Simulation summary

Compound	Space group	System	Theory	Remark	Result
cubic O3Y2	-	vanadium dopant on an Y site, 6-fold O-coordinated Y site, mean distance 2.28 Å, total magnetic moment 2 μB for q = 0 and 3 μB for q = -1	r²SCAN + one-dimensional multiphonon theory with HSE06 coupling	the host also self-traps holes; from an extrapolated curve; other routes probably dominate; such values missed their lab check badly, and real capture can be far faster	hole capture cross section by direct multiphonon emission at 300 K for the defect in charge state -1 4.2e-24 cm²
monoclinic HfO2	P21/c	W on Hf's site next to a vacancy of O, on the O site with 4 Hf neighbours at a mean 2.20 Å, net spin 2 μB at charge +2 and 1 μB at charge +1, in a metastable form at charge +2	HSE06 + one-dimensional multiphonon theory	other routes probably dominate; such values missed their lab check badly, and real capture can be far faster	σn(T = 300 K) for direct multiphonon capture of an electron at a defect of charge +2 1.7e-20 cm²; σn(T = 150 K) for direct multiphonon capture of an electron at a defect of charge +2 1.7e-21 cm²; σn(T = 450 K) for direct multiphonon capture of an electron at a defect of charge +2 1.4e-19 cm²; electron capture coefficient Cn at 300 K by direct multiphonon capture, initial charge state +2 1.6e-13 cm³/s; local Arrhenius activation energy of the electron-capture cross-section σn at about 300 K, trap charge +2 before capture 0.12 eV
anatase (O2Ti)	-	point defect Cr(Ti), total magnetic moment 2 μB for q = 0 and 3 μB for q = -1	HISS + one-dimensional multiphonon theory with HSE06 coupling	the carrier changes its orbital on the way; other routes probably dominate; such values missed their lab check badly, and real capture can be far faster	σn(T = 300 K) for direct multiphonon capture of an electron at a defect of charge 0 1.4e-21 cm²
4H-SiC	P63mc	N on C's site next to interstitial N, on the quasi-cubic site of C, net spin 0 μB at charge +2 and 1 μB at charge +1	DD-r²SCAN + one-dimensional multiphonon theory with HSE06 coupling	the pair isn't bound at some charges; such values missed their lab check badly, and real capture can be far faster	hole capture cross section by direct multiphonon emission at 300 K for the defect in charge state +1 6.4e-18 cm²
ZB InP	-	point defect In(i), total magnetic moment 0 μB for q = +3 and 1 μB for q = +2	r²SCAN + one-dimensional multiphonon theory with HSE06 coupling	other routes probably dominate; such values missed their lab check badly, and real capture can be far faster	σn(T = 300 K) for direct multiphonon capture of an electron at a defect of charge +3 6.4e-20 cm²
zinc-blende AsGa	F-43m, No. 216	Se(As)–V(As) center, total magnetic moment 0 μB for q = 0 and 1 μB for q = -1	DD-r²SCAN + one-dimensional multiphonon theory with HSE06 coupling	one charge is never the lowest (negative U); the same atoms are lower as another defect; it has rearranged away from the named sites; one vibration describes it poorly; depends on where the coupling is taken; such values missed their lab check badly, and real capture can be far faster	σn(T = 300 K) for direct multiphonon capture of an electron at a defect of charge 0 1.2e-20 cm²
wurtzite ZnO	P63mc	Ni on Zn's site, net spin 3 μB at charge +1 and 2 μB at charge 0	DD-r²SCAN + one-dimensional multiphonon theory with HSE06 coupling	from an extrapolated curve; other routes probably dominate; such values missed their lab check badly, and real capture can be far faster	σn(T = 300 K) for direct multiphonon capture of an electron at a defect of charge +1 7.4e-20 cm²
beta-Ga2O3	C2/m, No. 12	point defect Au(Ga), 6-fold O-coordinated Ga site, mean distance 2.00 Å, total magnetic moment 0 μB for q = +2 and 1 μB for q = +1	r²SCAN + one-dimensional multiphonon theory with HSE06 coupling	the host also self-traps holes; the repulsion is overstated; such values missed their lab check badly, and real capture can be far faster	hole capture cross section by direct multiphonon emission at 300 K for the defect in charge state +1 9e-21 cm²
tetragonal O3SrTi	I4/mcm, No. 140	point defect Pt(Ti), total magnetic moment 1 μB for q = +1 and 0 μB for q = 0	HSE06 + one-dimensional multiphonon theory	the carrier changes its orbital on the way; depends on the cell's size; may include a distortion of the host itself; from an extrapolated curve; such values missed their lab check badly, and real capture can be far faster	hole capture cross section by direct multiphonon emission at 300 K for the defect in charge state 0 5.6e-16 cm²; hole capture cross section by direct multiphonon emission at 150 K for the defect in charge state 0 8.4e-16 cm²; hole capture cross section by direct multiphonon emission at 450 K for the defect in charge state 0 4.3e-16 cm²; hole trapping coefficient at 300 K via direct multiphonon emission, trap charge state 0 prior to capture 3.7e-09 cm³/s; thermal activation energy of σp near 300 K, hole capture by the defect in charge state 0 -0.02 eV
c-Si	-	Pt(Si)–Li(i) center, total magnetic moment 1 μB for q = 0 and 2 μB for q = -1	HSE06 + one-dimensional multiphonon theory	the spin is unsure; such values missed their lab check badly, and real capture can be far faster	σn(T = 300 K) for direct multiphonon capture of an electron at a defect of charge 0 5e-16 cm²; σn(T = 150 K) for direct multiphonon capture of an electron at a defect of charge 0 3.9e-16 cm²; σn(T = 450 K) for direct multiphonon capture of an electron at a defect of charge 0 5.3e-16 cm²; electron capture coefficient Cn at 300 K by direct multiphonon capture, initial charge state 0 1e-08 cm³/s; local Arrhenius activation energy of the electron-capture cross-section σn at about 300 K, trap charge 0 before capture 0.01 eV
GaInO4Zn	P2/m, No. 10	Mg(Zn)–N(O) center, cation-ordered structure, O site coordinated by 2 Ga + 2 Zn (mean distance 2.03 Å), total magnetic moment 1 μB for q = 0 and 0 μB for q = -1	HISS + one-dimensional multiphonon theory with HSE06 coupling	the pair isn't bound at some charges; other routes probably dominate; depends on where the coupling is taken; such values missed their lab check badly, and real capture can be far faster	hole capture cross section by direct multiphonon emission at 300 K for the defect in charge state -1 1.1e-17 cm²
monoclinic O2Zr	-	point defect Cl(O), O site type: 3 × Zr at mean 2.09 Å, spin polarization 0 μB at q = +3 and 1 μB at q = +2, metastable minimum used for q = +2	DD-r²SCAN + one-dimensional multiphonon theory with HSE06 coupling	it has rearranged away from the named sites; the same atoms are lower as another defect; one charge is never the lowest (negative U); one vibration describes it poorly; from an extrapolated curve; such values missed their lab check badly, and real capture can be far faster	σn(T = 300 K) for direct multiphonon capture of an electron at a defect of charge +3 2.5e-15 cm²